GaAgP$_2$Se$_5$S (No. 1)
functional: DFT-LDA
remark: doubtful: it includes the strain energy of another functional's geometry
mixing enthalpy with respect to C2 AgGaP$_2$S$_6$ and C2 AgGaP$_2$Se$_6$: 2.069 meV atom⁻¹